Crystal, Symmetry, System, Method, Remark, Result
Ti₅VNiPd, "Pmm2, No. 25", "+4.5% (100) biaxial strain, out-of-plane dimension fixed", PET-OMat-S (machine-learned potential), -, elastic strain energy 54.48 meV/atom; mean in-plane stress σ∥ (positive = tensile) 11.55 GPa
HfZr₂Co₃Zn₃In₃, "Imm2, No. 44", (001) plane strained biaxially by +0.5%, PBEsol, -, elastic strain energy 0.245 meV/atom; mean in-plane stress σ∥ (positive = tensile) 0.503 GPa
MgMoN₂, "P6₃/mmc, No. 194", (0001) plane strained biaxially by +2%, LDA, -, elastic strain energy 16.21 meV/atom; mean in-plane stress σ∥ (positive = tensile) 13.63 GPa
rock salt InN, "Fm-3m, No. 225", +2.25% [110]/[001] shear strain, r2SCAN, -, elastic strain energy 2.692 meV/atom; shearing stress (τ) 3.039 GPa
TlSbF4, C2, +1% biaxial strain in the (001) plane, MACE-MPA-0 (machine-learned potential), -, elastic strain energy 0.216 meV/atom; mean in-plane stress σ∥ (positive = tensile) 0.148 GPa
CdInPS, R3m, +2.4% uniaxial strain along [0001], PET-OMAD-S (machine-learned potential), -, elastic strain energy 3.913 meV/atom; axial stress under uniaxial loading (tensile positive) 2.093 GPa
MgLi2SiTe4, I-42m, "+2% uniaxial strain along [100], other dimensions held", LDA, -, elastic strain energy 1.522 meV/atom; axial stress under uniaxial loading (tensile positive) 0.888 GPa
low cristobalite (SiO₂), -, (001) plane strained biaxially by +0.5%, MACE-MPA-0 (machine-learned potential), -, elastic strain energy 0.145 meV/atom; mean in-plane stress σ∥ (positive = tensile) 0.309 GPa
IrAgCu₃, "Cm, No. 8", (001) plane strained biaxially by +3.6%, PET-OMAD-S (machine-learned potential), -, elastic strain energy 33.09 meV/atom; mean in-plane stress σ∥ (positive = tensile) 10.09 GPa
InAlP2, I-42d, +3% biaxial strain in the (001) plane, LAK, -, elastic strain energy 15.38 meV/atom; mean in-plane stress σ∥ (positive = tensile) 3.444 GPa
K₂TlTaSe₄, "I-42m, No. 121", (001) plane strained biaxially by -3.6%, r2SCAN, -, elastic strain energy 12.15 meV/atom; mean in-plane stress σ∥ (positive = tensile) -1.818 GPa
Mg₂Si, "Fm-3m, No. 225", under uniaxial strain of +2.4% in the [001] direction, r2SCAN+rVV10, -, elastic strain energy 4.499 meV/atom; axial stress under uniaxial loading (tensile positive) 2.846 GPa
AlB₂P₂As, "I-4m2, No. 119", (001) plane strained biaxially by +2%, SCAN, -, elastic strain energy 9.078 meV/atom; mean in-plane stress σ∥ (positive = tensile) 4.757 GPa
PbO, "Imm2, No. 44", (001) plane strained biaxially by +1.6%, PBEsol, -, elastic strain energy 2.189 meV/atom; mean in-plane stress σ∥ (positive = tensile) 1.110 GPa
CaSn2, P-3m1, +3% uniaxial strain along [11-20], PBEsol, -, elastic strain energy 1.851 meV/atom; axial stress under uniaxial loading (tensile positive) 0.533 GPa
Hg2Cd2Se3Te, Pm, +0.75% biaxial strain in the (100) plane, Stillinger-Weber (force field), -, elastic strain energy 0.932 meV/atom; mean in-plane stress σ∥ (positive = tensile) 0.679 GPa
AlB₂N₃, "I-4m2, No. 119", "+1% (001) biaxial strain, out-of-plane dimension fixed", PBEsol, -, elastic strain energy 2.993 meV/atom; mean in-plane stress σ∥ (positive = tensile) 6.845 GPa
MgAlIn₂, "I-4m2, No. 119", (001) plane strained biaxially by +3%, TM, doubtful, elastic strain energy 5.418 meV/atom
Cd₈S₆SeTe, "R3m, No. 160", under uniaxial strain of -1% in the [0001] direction, Stillinger-Weber (force field), -, elastic strain energy 0.809 meV/atom; axial stress under uniaxial loading (tensile positive) -0.988 GPa
CrCuTe₄, "P2/m, No. 10", (100) plane strained biaxially by +3%, MACE-MPA-0 (machine-learned potential), -, elastic strain energy 9.007 meV/atom; mean in-plane stress σ∥ (positive = tensile) 1.745 GPa
NiCu₂In₄, "R-3m, No. 166", (0001) plane strained biaxially by +3%, AM05, doubtful, elastic strain energy 9.378 meV/atom
Cs₂Pb₂I₂Cl₃Br, "Amm2, No. 38", +1.8% [100]/[001] shear strain, LDA, -, elastic strain energy 0.108 meV/atom; shearing stress (τ) 0.061 GPa
Al3PAsSb, C222, -1% uniaxial strain along [010], PBEsol, -, elastic strain energy 0.494 meV/atom; axial stress under uniaxial loading (tensile positive) -0.631 GPa
Al₃BN₄, "P-43m, No. 215", (110) plane strained biaxially by +0.5%, PET-OMat-S (machine-learned potential), -, elastic strain energy 0.820 meV/atom; mean in-plane stress σ∥ (positive = tensile) 2.680 GPa